Calculated properties

Calculations on the (11-20) surface of Mg2Cd3SeTe4 (R3m) (4.5 Å film) with TASK yield an EA of 2.34 eV.
Calculations on the (110) facet of Hf2Au3Cu (P4mm, no. 99) (7.4 Å film) with optB88-vdW yield a work function Φ of 4.66 eV.
With optB88-vdW, we obtain for the (11-20) facet of WC-type TaN (5.9 Å film) a work function Φ of 4.69 eV. Experimentally, TaN (phase not stated) has a work function of 4.3 eV (film, approximate, gate metal).
Calculations on neutral Ar in an interstitial position in SrCa8Sb6 (R-3, no. 148) (30-atom cell, from the pure elements) with DFT (r2SCAN) yield an E_form of 1.23 eV.
With DFT (r2SCAN), we obtain for YScCu2O2Te2 (P4mm, no. 99) an effective mass of electrons of 1.21 m_e.
With r2SCAN+D3(BJ), we obtain for In2Ga2Se3Te (Pm) a theoretical largest spacing between adjacent energy levels near the Fermi level of 0.720 eV and a theoretical energy of the lowest unoccupied state relative to the highest occupied state of 0.720 eV.
Calculations on Mg3La3Ir2Au (P-62m) with SOGGA yield a DOS within ~0.2 eV of EF of 0.699 states/eV per atom.
Calculations on the (110) surface of GaAsO4 (C2221) (5.0 Å film) with hybrid DFT (HSE06) yield a theoretical Eg of 5.57 eV.
Calculations on neutral interstitial Rh in Ba8RhPtAg2 (P2/m, no. 10) (24-atom cell) with r2SCAN+SOC yield a DOS within ~0.4 eV of EF of 0.606 states/eV per atom.
With mBEEF, we obtain for the (110) surface of InTeS (Cmcm) (11.3 Å film) (remark: doubtful: it includes the strain energy of another functional's geometry) a surface energy per unit area of 0.42 J m⁻².
Calculations on substitutional Pb on the Al site in CNAS (Ca3Al3Si2NbO14) (1 in 6) with DFT (LDA) (remark: doubtful: it includes the strain energy of another functional's geometry) yield a ΔE_sub of 7.69 eV.
Calculations on the (100) surface of LaRuFeP2 (I-4m2) (3.9 Å film) with DFT (PBEsol) yield a surface energy per unit area of 1.82 J m⁻².
Calculations on the (100) facet of SrMg2PtIn (I4mm, no. 107) (13.1 Å film) with DFT (r2SCAN) yield an average distance from each atom to its closest neighbor of 2.782 Å, a slab thickness between the outermost nuclei of 11.50 Å and a minimum atomic pair distance r_min of 2.594 Å.
Calculations on the (10-10) facet of ZrRhAs (P-62m, no. 189) (11.5 Å film) with DFT (PBEsol) (remark: doubtful: the cell's symmetry or starting geometry may have kept it from a lower structure) yield a surface energy per unit area of 2.17 J m⁻².
With hybrid DFT (HSE06), we obtain for BaSrAu6Ga4 (P6/mmm, no. 191) (remark: doubtful) a DOS within ~0.4 eV of EF of 0.386 states/eV per atom.
Calculations on a neutral Ru-on-Mn antisite defect in Mn2RuC6N6 (P-31m, no. 162) (30-atom cell) with TM yield a net magnetic moment of the simulation cell (spin only) of 5 Bohr magnetons and a maximum spin magnetic moment on a single atom of 4.500 Bohr magnetons.
Calculations on Fe8Pt (I4/mmm, no. 139) with EAM (force field) yield a volume per atom of 11.6 A^3/atom.
With r2SCAN+SOC, we obtain for a neutral Zr-site vacancy in ZrPd4Zn5 (P4/mmm, no. 123) (40-atom cell) a DOS within ~0.4 eV of EF of 0.433 states/eV per atom.
With r2SCAN+rVV10, we obtain for the (10-10) facet of ZrNi2Sn (P6_3/mmc, no. 194) (11.0 Å film) a surface energy per unit area of 2.52 J m⁻².
Calculations on Cd4MgZn3O8 (P1) with MACE-MPA-0 (machine-learned potential) yield a VRH shear modulus G of 28.10 GPa, a Hill-averaged Young's modulus of 77.44 GPa, a highest phonon frequency at q = 0 for the cell used in the calculation of 509.8 cm-1, a ΔE_mix vs. Cm CdZnO2 and Cm CdMgO2 of -1.588 meV per atom, a Voigt-Reuss-Hill Poisson ratio ν_VRH of 0.378 and a polycrystalline longitudinal sound velocity of 5.005 km/s.
Calculations on P substituting for O (5-fold site) in Ba3V2O8 (R-3m) (3.12% P) with hybrid DFT (HSE06) yield an a of 5.948 Å, a lattice parameter c of 21.27 Å, an avg. dopant–NN distance of 2.229 Å and a volume change per atom of 3.557 %.
Calculations on the (100) surface of Y2Sb (P4/nmm) (8.8 Å film) with DFT (r2SCAN) yield a surface energy per unit area of 1.02 J m⁻².
With DFT (r2SCAN), we obtain for In3Al3Se2Te4 (Cm) (remark: doubtful: it includes the strain energy of another functional's geometry) a heat of formation of -0.53 eV per atom.
Calculations on BaCoTaO5 (C2/c, no. 15) with MACE-MPA-0 (machine-learned potential) (remark: without LO-TO splitting) yield a highest Γ-point phonon frequency of 856 cm-1.
With DFT (LDA), we obtain for the (100) facet of BaRhIrSn2 (P4/nmm, no. 129) (9.2 Å film) (remark: doubtful: it includes the strain energy of another functional's geometry) a surface energy per unit area of 1.05 J m⁻².
With DFT (PBEsol), we obtain for Hf4Ru5Sn (P4/mmm, no. 123) a lowest zone-center optical phonon frequency (negative if imaginary) of 51.53 cm-1.
Calculations on substitutional Ag on the Li site in trigonal LiNbO3 (1 in 8) with hybrid DFT (HSE06) yield a theoretical largest spacing between adjacent energy levels near the Fermi level of 3.900 eV and a theoretical energy of the lowest unoccupied state relative to the highest occupied state of 3.900 eV. Experimentally, undoped LiNbO3 (R3c) has a band gap of 4.19 eV (ultraviolet reflectivity).
Calculations on a neutral Fe-site vacancy in Sr2FeNiO6 (Fm-3m, no. 225) (40-atom cell) with hybrid DFT (HSE06) (remark: doubtful) yield a net magnetic moment of the simulation cell (spin only) of 16.77 Bohr magnetons.
With optB88-vdW, we obtain for Ti3Ga (Pmmn) a DOS within ~0.2 eV of EF of 0.918 states/eV per atom.
Calculations on Y2GeMoO8 (I-4, no. 82) with hybrid DFT (HSE06) yield a heat of formation of -2.74 eV per atom.
Calculations on substitutional Hf on the Y site in YZr11 (P6/mmm, no. 191) (1 in 4) with HSE12 yield a DOS within ~0.4 eV of EF of 0.751 states/eV per atom.
Calculations on a neutral La vacancy (site 1 of 3) in La3Ti4O12 (Amm2) (38-atom cell, from the pure elements) with SOGGA (remark: doubtful: it includes the strain energy of another functional's geometry) yield an E_form of 7.28 eV.